1. diffusion of the Si vacancy along the coincidence interface of Si-terminated CoSi2(111) with Ru(0001), matched at 7:13 surface cells, rotated by 5.2°, Ru strained by 2% and 2%: r2SCAN (remark: this method missed its lab check; an idealized interface) E_seg relative to the same defect in bulk CoSi2 (negative = bound) -0.61 eV